| formula | space group | system | method | result | measured |
|---|---|---|---|---|---|
| InKCl2 | Cmcm | - | r2SCAN+rVV10, averaged at 300 K | mean hole mass 0.38 mₑ | - |
| LiOH | P4/nmm | - | HSE06 | calculated band gap 5.9 eV | - |
| In2Se2S | R3m | - | r2SCAN, averaged at 300 K | mean hole mass 0.91 mₑ | - |
| BiPbNi3S2 | R-3m | - | r2SCAN | formation energy -0.3 eV/atom | - |
| LiYS2 | R-3m | - | r2SCAN | electronic permittivity by r2SCAN 5.36 | - |
| Li3LuF6 | C2 | - | r2SCAN | electronic permittivity 2.04 | - |
| SnPtIr5Ta | P4/mmm | - | r2SCAN | net magnetic moment 0.0 μB/atom | - |
| Ba3Sr | Pm-3m | - | PBEsol | logarithmic mean energy of the phonons that couple 4.4 meV; London penetration depth without defects 101 nm; coherence length without defects 847 nm; product of λ and the phonons' mean square energy 15 meV² | - |
| Tl2HfSe3 | P21/m | - | r2SCAN+rVV10 | static dielectric constant 26 | - |
| Zr2ScO5Br | Pmn21 | - | r2SCAN+D4 | calculated least direct gap 3.07 eV | - |
| LiB13C2 | Imma | - | r2SCAN, of the electrons alone, at long wavelengths | refractive index 2.583; birefringence 0.103 | - |
| PbBiTe4 | P2/m | - | r2SCAN+rVV10 | volume 34 Å³/atom | - |
| InPb | R-3m | - | isotropic Eliashberg theory in PBEsol | superconducting temperature by isotropic Eliashberg theory 4.2 K | InPb (phase not stated): superconducting temperature 6.65 K |
| MnBr2 | I-42d | - | r2SCAN+U+rVV10, averaged at 300 K | mean hole mass 3.96 mₑ | - |
| Ra2CaCl6 | P-62m | - | r2SCAN+rVV10 | lowest optical vibration 56 cm⁻¹; top vibration frequency 237 cm⁻¹ | - |
| ScSCl | Pmmn | temperature: 600, doping: 21 | r2SCAN | conductivity mass with 10²¹ electrons per cm³ at 600 K 1.73 mₑ; complexity factor with 10²¹ electrons per cm³ at 600 K 3.6; peak power factor with electrons at 600 K for 10 fs along the best axis 91.0 μW/(cm K²); conductivity mass with 10²¹ holes per cm³ at 600 K 1.06 mₑ; complexity factor with 10²¹ holes per cm³ at 600 K 1.2; peak power factor with holes at 600 K for 10 fs along the best axis 30.4 μW/(cm K²) | - |